DFT results

compound; space group; case; functional; remark; result
AgScZrS4; Imma; at 300 K; DFT-r2SCAN; -; "frequency at 50% cumulative lattice thermal conductivity 39 cm-1; frequency at 90% cumulative lattice thermal conductivity 141 cm-1"
luzonite-type In0.25Ga0.75As; -; -; r2SCAN with spin–orbit coupling; The undoped crystal's own electrons and holes change the coefficient by 10 μV/K or more up to 10¹⁸ per cm³ at 600 K and up to 10¹⁹ at 900 K, and the second set's often at heavier doping and lower temperature too. Those values hang on the gap, and on giving electrons and holes the same relaxation time. r2SCAN usually makes a gap too narrow. HSE06 gives these bands a gap of 0.89 eV; "thermopower S (undoped, T = 300 K) -702 uV/K; thermopower S (undoped, T = 600 K) -336 uV/K; thermopower S (undoped, T = 900 K) -212 uV/K"